Calculated properties

Crystal, Space group, Case, Functional, Electronic density of states near the Fermi level (within about 0.4 eV) [states/eV per atom]
3R-niobium disulfide, "R3m, rhombohedral", "Sb-for-Nb substitution, doped with 14.3% antimony", r2SCAN, 0.372
half-Heusler LuPtBi, F-43m, -, SCAN, 0.061
Pt3Rh5, I4/mmm, -, r2SCAN, 1.492
MoPt2-type Ni2V, -, -, PBEsol, 0.858
PdSe2, Pa-3, "neutral Se-on-Pd antisite, 24-atom cell", PBEsol, 0.542
C49 TiSi2, Cmcm, "Ga substituting for Si (12-fold site), 25% Ga", LDA, 0.332
Pd2GeSi, Pmn21, -, LDA, 0.280
Ti6Ni16Ge7, Fm-3m, "Mo substituting for Ti, 1 in 6", r2SCAN, 0.686